DFT results

Formula, Space group, Case, Functional, Remark, Spin-up minus spin-down electron count in the atom's Voronoi cell [electrons]
monoclinic HfO2, P21/c, "carbon–scandium defect pair (C_O–Sc_Hf), charge +1, spin 1, on the O site with 3 Hf at a mean 2.08 Å, about C1 symmetry, nucleus: Hf with 6 O at 2.04 to 2.27 Å and 1 C at 2.46 Å, 2.46 Å from the atom with the most spin", DD-PBE0 on HSE06 geometries, the ground state is unsure, 0.092
4H-SiC, P63mc, "chlorine–magnesium defect pair (Cl_C–Mg_Si), 4H polytype, charge 0, spin 1/2, on the hexagonal site of C and the quasi-cubic site of Si, about C1 symmetry, nucleus: Cl with 3 Si at 2.21 to 2.47 Å and 1 Mg at 2.32 Å, part of the defect, 2.47 Å from the atom with the most spin", PBEsol on HSE06 geometries, -, 0.021